Calculated properties

Within G0W0 from r2SCAN + r2SCAN relaxation energies, a K-on-Si substitution in alpha-trisilicon tetranitride (substitutional on Wyckoff letter c (multiplicity 6), nitrogen coordination number 4, mean neighbour distance 1.74 Å) (remark: an unsure finite-size correction; the host's gap may be too narrow; not converged with the cell's size; not checked against measurements) is found to have a transition level above valence band (-2/-3) of 3.68 eV.

An O atom (bonded to 3 In and 1 Ga at 2.11 to 2.17 Å) in InGaZnO4 quenched into the amorphous state at 270 K ps⁻¹ (quenched sample no. 4, free of defects) was studied in HSE06 on r2SCAN geometries (remark: such values missed their lab check; a learned potential made the glass), where its quadrupole coupling C_Q of ¹⁷O equals -1.52 MHz.

Within r2SCAN+rVV10, the band of the bend of NH bonded to three Al (12 modes per cell) on (10-10) face of AlN whose topmost Al atoms each carry one NH2 and whose topmost N atoms each carry one H (A_cell = 0.9 nm²) (remark: not checked against measurements) is found to have an infrared intensity (per cell, field normal to the surface) of 7.4 km/mol.

the gas-phase reaction AsH2Et → AsH2 + Et was studied in a collision-limit estimate on ωB97M-V//PBE0-D3(BJ) (remark: not checked against measurements), where its log10 of an upper bound on the high-pressure rate constant in s⁻¹ (200 °C) equals -8.5, its log10 of an upper bound on the high-pressure rate constant in s⁻¹ (300 °C) equals -3.7 and its log10 of an upper bound on the high-pressure rate constant in s⁻¹ (400 °C) equals -0.3.

The reaction O-H* + O-TaCl4* → (O)2TaCl3* + HCl (later ligand exchange; following O-H* + TaCl5 → O-TaCl4* + HCl; the grafted Ta is bonded to one O and one OH of the surface) on amorphous SiO2 with 4.1 OH per nm² (1.45 nm² cell) was studied in RPBE//r2SCAN+rVV10 (remark: r2SCAN+rVV10 missed its lab check on barriers; a higher saddle may lie on the way; one patch of a glass that a learned potential made; the saddle may be that of another motion), where its activation barrier equals 0.35 eV, its reverse barrier (from the adsorbed products) equals 0.11 eV and its overall barrier (largest rise from any state to a later one, desorption included) equals 0.35 eV.

the gas-phase reaction GaCl3(CO) → GaCl3 + CO was studied in PBE0-D3(BJ), where its Ga-C distance to the leaving ligand in the reactant equals 2.312 Å, its total Wiberg-Mayer bond order to the leaving ligand equals 0.40, its relaxed force constant of the bond that breaks equals 30 N/m, its Bader charge on the leaving ligand in the reactant equals 0.06 e and its electronic dissociation energy to unrelaxed fragments equals 47 kJ/mol.

Within harmonic transition-state theory on RPBE//rev-vdW-DF2, the reaction SiH2Br2* → SiHBr2* + H* on Si-terminated Mo3Si(110) (remark: it probably has a faster way to split) is found to have a log10 of the forward rate constant in s⁻¹ (200 °C) of 9.3, a log10 of the forward rate constant in s⁻¹ (300 °C) of 10.0, a log10 of the forward rate constant in s⁻¹ (400 °C) of 10.6, a log10 of the backward rate constant in s⁻¹ (300 °C, per site at unit coverages) of 13.1 and a log10 of the reaction probability per collision from the gas (300 °C) of -0.4.

thermal ALD of MoSi2 on Si-terminated tetragonal MoSi2(112) from Mo(PF3)6, then Si2H6 (doses: 10 Pa for 2 s then 100 Pa for 10 s, with 5 s purges) was studied in a mean-field microkinetic model on r2SCAN+rVV10//rev-vdW-DF2 (worse than guessing on published processes) (remark: this model missed its lab check; saturation is unsure, as dense layers rebuild the surface; no growth of MoSi2; that may be false, as this functional puts deposition too far uphill), where its net Mo growth per cycle (100 °C) equals 0.00 atoms/nm², its net Si growth per cycle (100 °C) equals 0.00 atoms/nm², its net Mo growth per cycle (200 °C) equals 0.00 atoms/nm², its net Si growth per cycle (200 °C) equals 0.00 atoms/nm², its net Mo growth per cycle (300 °C) equals 0.00 atoms/nm² and its net Si growth per cycle (300 °C) equals 0.00 atoms/nm².

Within RPBE + transition-state theory with a kT/h prefactor, Si_2O≡Si dangling bond near the interface in Si(001)/SiO2/HfO2 (0.5 Å into the Si from interface 4, the lower (001) face of Si against SiO2, total charge 0, reaction: Si-H + H′2 → Si-H′ + HH′) (remark: one path at one site in one model; the reactants have a lower arrangement; the same calculation in HSE06 missed its lab check) is found to have a log10 of the zero-point-corrected forward rate per second (at 125 °C) of -6.0 and a log10 of the zero-point-corrected forward rate per second (at 400 °C) of 1.9.

zirconium dodecaboride (ZrB12) (Fm-3m, no. 225) (r2SCAN-relaxed structure) was studied in r2SCAN + SOC + Boltzmann transport with a constant relaxation time (remark: the same calculation in r2SCAN missed its lab check on Hall coefficients for a constant mean free path), where its ordinary weak-field Hall coefficient at 295 K (negative if electron-like) equals -2.43 ×10⁻¹⁰ m³/C.

Within rev-vdW-DF2, the cyclo[C(CH2CH3)CH2CH2CHCHCH] surface species on ruthenium (10-15) (remark: this method missed its lab check) is found to have an adsorption energy (negative if bound) of -3.17 eV and a formation energy (against CH4(g) and H2(g)) of 4.46 eV.

CCCHCC* on Al/Rh-terminated RhAl(110) was studied in rev-vdW-DF2, where its net Bader charge on the adsorbate equals -1.75 e, its work function change on adsorption (one adsorbate per 1.01 nm²) equals -0.24 eV and its highest harmonic wavenumber of the adsorbate equals 3062 cm-1.